{"formula": "EuIrGe", "sg": "Pnma", "xc": "PBE+U", "largest atomic spin magnetic moment [Bohr magnetons]": 6.710}
{"formula": "Ta5Cr3Al2C6", "sg": "P3m1", "case": "+3% biaxial strain in the (0001) plane", "xc": "PET-OMat-S (machine-learned potential)", "strain energy per atom [meV per atom]": 23.90, "average of the two in-plane principal stresses (tension taken as positive) [GPa]": 10.07}
{"formula": "Ga₄Te₂SeS", "sg": "P3m1", "xc": "SCAN", "conduction-band effective mass [mₑ]": 0.11}
{"formula": "GeSiO₄", "sg": "Cmmm", "case": "shear strain of +1.5% between the [001] and [010] directions", "xc": "DFT-PBE", "static relative permittivity": 13.4}